DFT results

clean Cr2O3(01-12), top Cr atom (originally bonded to 5 O), 1.32 nm² cell
functional: r2SCAN+rVV10
Bader atomic charge of Cr: 1.80 e
smallest bond length linking the chromium atom to the surface: 1.88 Å

sinoite (disilicon dinitride oxide), Cr interstitial defect
functional: DFT-r2SCAN
remark: this charge state isn't settled
Bader charge of the Cr atom in charge state -1: 0.82 e
Bader charge of the Cr atom in charge state -3: 0.24 e

c-boron phosphide, Cr interstitial defect
functional: DFT-r2SCAN
Bader charge of the Cr atom in charge state +2: 0.91 e
Bader charge of the Cr atom in charge state +1: 0.79 e
Bader charge of the Cr atom in charge state 0: 0.67 e

Ge4Se3S in P-1, interstitial Cr, an ordered alloy
functional: r2SCAN+rVV10
Bader charge of the Cr atom in charge state +3: 1.20 e
Bader charge of the Cr atom in charge state +2: 1.10 e
Bader charge of the Cr atom in charge state +1: 0.98 e
Bader charge of the Cr atom in charge state 0: 0.95 e